With GGA-PBEsol, we obtain for the band of the bend of OH bonded to Si (mixed with the Si-O stretch of OH bonded to Si; motion of the slab's own bonds; 2 modes per cell) at the reacting site before the step O-HfBr3* + H → O-HfBr2* + HBr (earlier: HfBr4 binds at O-H and loses Br as HBr) on α-cristobalite SiO$_{2}$(101) with a single-silanol density of 4.9 nm⁻² (in-plane cell area of 1.6 nm²) (remark: such values missed their lab check in r2SCAN+rVV10; less sure, as it couples to atoms that were held) a harmonic vibrational frequency (intensity-weighted average) of 857 1/cm. With r2SCAN+rVV10, we obtain for the band of the antisymmetric Hf-N stretch of N bonded to two C and Hf (mixed with the rock of CH3 bonded to N; one mode per cell) at the reacting site after the step N-H* + Hf(NMe2)4 → N-Hf(NMe2)3* + HNMe2 on (10-10) surface of β-Si$_{3}$N$_{4}$ bearing 4.5 NH$_{2}$ and 4.5 NH per square nanometer (in-plane cell area of 1.3 nm²) (remark: such values missed their lab check in r2SCAN+rVV10; the product may have lower forms; less sure, as it couples to atoms that were held) a harmonic frequency ω of 516 1/cm and a harmonic wavenumber with deuterium substituted for hydrogen of 449 1/cm.